Computed values

Formula & Space group & System & Method & Remark & Electron work function [eV] \\
\hline
tetragonal Pt$_{8}$In(001) slab & I4/mmm, No. 139 & 5.9 Å film & mBEEF & - & 5.66 \\
AgZnGa & - & slab model of the (11$\bar{2}$0) surface, about 9 Å thick, with Li for the outermost Ag & hybrid DFT (HSE06) & - & 3.68 \\
Mn2Fe2Co3 & I4/mmm & (001) surface, 9.9 Å film & DFT (PBEsol) & - & 3.84 \\
tetragonal La$_{4}$YSn$_{3}$(101) slab & I4/mcm, No. 140 & 11.1 Å film & DFT (PBEsol) & - & 3.14 \\
Nb5IrRh4 & P4/mmm & (101) surface, 8.4 Å film & HISS & - & 4.03 \\
tetragonal VPt$_{4}$(110) slab & I4/m, No. 87 & 13.0 Å film & r2SCAN+SOC & - & 5.08 \\
cubic tantalum monoxide(110) slab & Pm$\bar{3}$m, No. 221 & 9.9 Å film & r2SCAN-L & - & 3.56 \\
tetragonal CdSn$_{3}$Se$_{4}$(110) slab & P4/mmm, No. 123 & 14.7 Å film & optPBE-vdW & - & 4.23 \\
tetragonal GdMn$_{2}$Si$_{2}$(100) slab & I4/mmm, No. 139 & 7.7 Å film & SOGGA & - & 4.02 \\
orthorhombic ScIrAl$_{2}$(001) slab & Cmcm, No. 63 & 10.5 Å film & DFT (r2SCAN) & doubtful & 4.06 \\
cubic Fe$_{3}$As(111) slab & Pm$\bar{3}$m, No. 221 & 8.3 Å film & DFT-LDA & - & 4.84 \\
tetragonal HfZrCSi(110) slab & P4/mmm, No. 123 & 7.5 Å film & hybrid DFT (HSE06) & doubtful & 4.71 \\
WSnS$_{2}$Se$_{2}$ & - & $\mathrm{Te_{Se}}$ (2-fold site) in a sheet, 25% Te & DFT-LDA & doubtful & 5.84 \\
orthorhombic Mg$_{6}$Pd$_{5}$Sn(010) slab & Immm, No. 71 & 10.0 Å film & optPBE-vdW & - & 3.47 \\
tetragonal Ti$_{5}$RuFe$_{4}$(110) slab & P4/mmm, No. 123 & 8.3 Å film & DFT (PBEsol) & - & 4.58 \\
orthorhombic Pd$_{3}$Ag$_{2}$Sn(010) slab & Cmmm, No. 65 & 12.3 Å film & hybrid DFT (HSE06) & - & 4.28 \\
monoclinic W$_{5}$Mo$_{7}$(100) slab & C2/m, No. 12 & 6.7 Å film & DFT (r2SCAN) & - & 4.85 \\
trigonal dititanium nitride(10$\bar{1}$0) slab & P$\bar{3}$1m, No. 162 & 11.8 Å film & BEEF-vdW & - & 3.40 \\
Hf1 S2 Se2 Ta1 & No. 8 & nanosheet, 2 ML & DFT-LDA & doubtful & 5.18 \\
ZrReS$_{4}$ & - & $\mathrm{V_{Re}}$ (q = 0) in a sheet, 36-atom cell & r2SCAN+SOC & - & 5.98 \\
tetragonal FeNiZn$_{2}$(110) slab & P4/mmm, No. 123 & 7.4 Å film & vdW-DF2 & - & 4.78 \\
tetragonal TiCuGeSi(100) slab & P4/nmm, No. 129 & 5.4 Å film & DFT (r2SCAN) & - & 4.47 \\
tetragonal NbPd$_{2}$Al$_{3}$(101) slab & P4/mmm, No. 123 & 11.3 Å film & DFT (r2SCAN) & - & 4.46 \\
tetragonal PdTl$_{2}$(101) slab & I4/mcm, No. 140 & 6.5 Å film & SG4 & - & 3.77 \\
orthorhombic La$_{5}$AuSn$_{2}$(100) slab & Pbam, No. 55 & 12.1 Å film & r2SCAN+SOC & - & 2.38 \\
monoclinic SrCaAg(001) slab & C2/m, No. 12 & 14.5 Å film & r2SCAN+SOC & - & 2.70 \\
Y3NiSn5 & P-62m & (10-10) surface, 6.6 Å film & DFT (PBEsol) & - & 3.22 \\
tetragonal AgIn$_{2}$PSe$_{2}$(100) slab & I$\bar{4}$m2, No. 119 & 6.3 Å film & MS1 & - & 4.51 \\
Ce2S3 & - & (001) film, about 8 Å thick, with O for the outermost S & DFT (PBEsol) & - & 3.93 \\
ZrMnGe2 & P4/nmm & (101) surface, 10.4 Å film & r2SCAN+rVV10 & - & 4.75 \\
cubic ScIrCoIn(110) slab & F$\bar{4}$3m, No. 216 & 8.9 Å film & DFT (PBEsol) & - & 4.25 \\
PtGe2 & Fm-3m & (110) surface, 10.6 Å film & r2SCAN+SOC & - & 4.82 \\